DFT results

Formula, Case, Theory, Remark, Thermodynamic transition level ε(0/-1) relative to the 4H-SiC valence band maximum [eV]
H atom in an interstitial position near the boundary between nitrided SiO2 and 4H-SiC polar faces, "4.7 Å into the 4H-SiC from interface 2, the C face, (000-1), of 4H-SiC against nitrided SiO2, bonded to 1 C at charge +1, bonded to 4 Si at charge -1", TASK, one site in one model; a metastable level in HSE06; its depth differs with its charge; the same calculation in HSE06 missed its lab check, 0.82